At the TASK level, As_In point defect close to the HfO2/InAs(001) interface, In-terminated on the InAs side (6.7 Å into the InAs from interface 2, the lower cation-terminated (001) face of InAs against HfO2, at a site bonded to 4 As) (remark: one site in one model; shallow levels aren't counted) shows a preferred charge state in the p-type limit (Fermi level at the InAs VBM) of 2 e and a thermodynamically stable charge state at E_F = E_CBM in InAs of 0.00 e.